[r2SCAN+rVV10] BaSc2ZrSe6 in No. 149: magnetization M = 0.00 μB/atom